First-principles data

formula  space group  case  method  result
Mn5Si3-type Zr5Si3  P63/mcm  dilute B solute on Si's site  r2SCAN  dissolution enthalpy under solute-saturated conditions 1.35 eV; ΔV -7.4 Å³ per solute atom
tetragonal Ga<sub>2</sub>MgSiN<sub>4</sub>  No. 121  v<sub>N</sub> defect  r2SCAN with HSE06 band edges  no. of unpaired electrons for defect charge +3 0.00; no. of unpaired electrons for defect charge +2 1; no. of unpaired electrons for defect charge +1 0.00; no. of unpaired electrons for defect charge 0 1; no. of unpaired electrons for defect charge -1 0.00